First-principles data

formula  symmetry  system  method  result  observed
Cr₂Hg₂C  P3̄m1  -  r2SCAN  theoretical density 11.36 g/cm3; energy relative to competing phases 59 meV atom⁻¹; energy of cohesion 3.05 eV atom⁻¹; density of states at the Fermi energy 0.35 per eV per atom  -
CoTa₂O₇  I4̄m2  -  r2SCAN  theoretical density 7.01 g/cm3; energy relative to competing phases 140 meV atom⁻¹; energy of cohesion 6.41 eV atom⁻¹; density of states at the Fermi energy 0.10 per eV per atom  -
Mg₂InO₄  Fd3̄m  -  r2SCAN  theoretical density 4.62 g/cm3; energy relative to competing phases 228 meV atom⁻¹; energy of cohesion 4.59 eV atom⁻¹; density of states at the Fermi energy 0.66 per eV per atom  -
VWCr2  Pmma  -  r2SCAN  theoretical density 10.09 g/cm3; energy relative to competing phases 22 meV atom⁻¹; energy of cohesion 4.92 eV atom⁻¹; density of states at the Fermi energy 0.40 per eV per atom  -
SrScO  P2/c  -  r2SCAN  theoretical density 3.07 g/cm3; energy relative to competing phases 47 meV atom⁻¹; energy of cohesion 4.98 eV atom⁻¹; density of states at the Fermi energy 0.37 per eV per atom  -
Ga₇Ge₂  P2/m  -  r2SCAN  theoretical density 5.75 g/cm3; energy relative to competing phases 52 meV atom⁻¹; energy of cohesion 3.02 eV atom⁻¹; density of states at the Fermi energy 0.17 per eV per atom  -
Cu₂Co₃O₄  P2  -  r2SCAN+U  theoretical density 5.66 g/cm3; energy relative to competing phases 104 meV atom⁻¹  -
Y₃MoN₅  P1̄  -  r2SCAN  theoretical density 5.37 g/cm3; energy relative to competing phases 31 meV atom⁻¹; energy of cohesion 6.12 eV atom⁻¹  -
Pd₂AuGaO₅  C2/m  -  r2SCAN  theoretical density 8.40 g/cm3; energy relative to competing phases 42 meV atom⁻¹; energy of cohesion 4.04 eV atom⁻¹; density of states at the Fermi energy 0.12 per eV per atom  -
Ta₃W  Pm3̄n  -  r2SCAN  theoretical density 16.97 g/cm3; energy relative to competing phases 82 meV atom⁻¹; energy of cohesion 7.94 eV atom⁻¹; density of states at the Fermi energy 1.22 per eV per atom  -
diiron silicide  P3̄m1  -  r2SCAN  theoretical density 7.33 g/cm3; energy relative to competing phases 28 meV atom⁻¹; energy of cohesion 4.87 eV atom⁻¹; density of states at the Fermi energy 0.27 per eV per atom  Fe2Si (phase not stated): density 7 g/cm³
Mn3Fe2SiC  Fd-3m  -  r2SCAN  theoretical density 6.69 g/cm3; energy relative to competing phases 58 meV atom⁻¹; energy of cohesion 4.60 eV atom⁻¹; density of states at the Fermi energy 0.67 per eV per atom  -
Ti₅Si₄  Pnma  -  r2SCAN  theoretical density 4.30 g/cm3; energy relative to competing phases -17 meV atom⁻¹; energy of cohesion 5.49 eV atom⁻¹; density of states at the Fermi energy 0.52 per eV per atom  Ti5Si4 (tetragonal, P41212): density 4.25 g/cm³
La₂TiAu₄O₂  Cmce  treated as non-magnetic  r2SCAN  theoretical density 10.52 g/cm3; energy of cohesion 5.16 eV atom⁻¹; density of states at the Fermi energy 0.589 per eV per atom  -
Mn₁₁IrPd₆  Pmm2  -  r2SCAN  theoretical density 8.99 g/cm3; energy relative to competing phases 90 meV atom⁻¹; energy of cohesion 4.09 eV atom⁻¹; density of states at the Fermi energy 0.44 per eV per atom  -
gallium(II) oxide  Pnnm  -  r2SCAN  theoretical density 4.81 g/cm3; energy of cohesion 4.57 eV atom⁻¹  -
GeIrF₈  Pc  -  r2SCAN+rVV10  theoretical density 5.77 g/cm3; energy relative to competing phases 3 meV atom⁻¹; energy of cohesion 3.96 eV atom⁻¹  -
CoGeS₃  I4₁/amd  -  r2SCAN  theoretical density 3.42 g/cm3; energy relative to competing phases 257 meV atom⁻¹; energy of cohesion 3.70 eV atom⁻¹; density of states at the Fermi energy 0.39 per eV per atom  -
Ca₂Cu₅N₃  Amm2  -  r2SCAN  theoretical density 5.58 g/cm3; energy relative to competing phases 54 meV atom⁻¹; energy of cohesion 4.14 eV atom⁻¹; density of states at the Fermi energy 0.24 per eV per atom  -
In₂C  P2  -  r2SCAN  theoretical density 6.19 g/cm3  -
hexagonal tricopper phosphide  -  -  r2SCAN+rVV10  theoretical density 7.58 g/cm3; energy of cohesion 4.03 eV atom⁻¹; density of states at the Fermi energy 0.077 per eV per atom  density 7.147 g/cm³
Ga₂MoO₆  P3̄1m  -  r2SCAN  theoretical density 6.14 g/cm3; energy relative to competing phases 91 meV atom⁻¹; energy of cohesion 5.14 eV atom⁻¹  -
ScVWO7  P-1  -  r2SCAN+rVV10  theoretical density 5.25 g/cm3; energy relative to competing phases 29 meV atom⁻¹; energy of cohesion 6.56 eV atom⁻¹  -
Ag₃Cu₄O₈  P1̄  -  r2SCAN  theoretical density 6.32 g/cm3; energy of cohesion 3.58 eV atom⁻¹; density of states at the Fermi energy 0.385 per eV per atom  -
rubidium auride  P6₃/mmc  -  r2SCAN  theoretical density 6.63 g/cm3; energy relative to competing phases 67 meV atom⁻¹; energy of cohesion 2.34 eV atom⁻¹; density of states at the Fermi energy 0.09 per eV per atom  RbAu (CsCl type, Pm-3m): density 6.78 g/cm³
MnFe₂Al₂  I4mm  -  r2SCAN  theoretical density 5.62 g/cm3; energy relative to competing phases 93 meV atom⁻¹; energy of cohesion 4.12 eV atom⁻¹; density of states at the Fermi energy 0.70 per eV per atom  -
skutterudite FeAs₃  -  -  r2SCAN  theoretical density 6.49 g/cm3; energy relative to competing phases 22 meV atom⁻¹; energy of cohesion 3.40 eV atom⁻¹; density of states at the Fermi energy 0.11 per eV per atom  -
RuSF₂  C2/m  -  r2SCAN+rVV10  theoretical density 4.84 g/cm3; energy relative to competing phases 212 meV atom⁻¹; energy of cohesion 4.17 eV atom⁻¹  -
Li3MoO5  R-3m  -  r2SCAN+rVV10  theoretical density 3.13 g/cm3; energy relative to competing phases 114 meV atom⁻¹; energy of cohesion 4.86 eV atom⁻¹  -
LiSbBr₄  P2/m  -  r2SCAN+rVV10  theoretical density 4.29 g/cm3; energy relative to competing phases 27 meV atom⁻¹; energy of cohesion 2.72 eV atom⁻¹  -
Bi₂Fe₂O₅  P3̄  -  r2SCAN+U+rVV10  theoretical density 8.04 g/cm3; energy relative to competing phases 93 meV atom⁻¹; density of states at the Fermi energy 0.05 per eV per atom  -
Co3Pd9Te8  C2  -  r2SCAN  theoretical density 8.56 g/cm3; energy relative to competing phases 76 meV atom⁻¹; energy of cohesion 3.71 eV atom⁻¹; density of states at the Fermi energy 0.45 per eV per atom  -